DFT results

Task: estimate the DFT (r2SCAN) result for a neutral Sn antisite on the Cu site in Cu-Zn-Sn compound Cu₄Zn₈Sn in C2/m (26-atom cell).
Answer: mean radial displacement of the defect's first coordination shell (positive outward) 0.140 Å and displacement d_max of the most displaced host atom 0.231 Å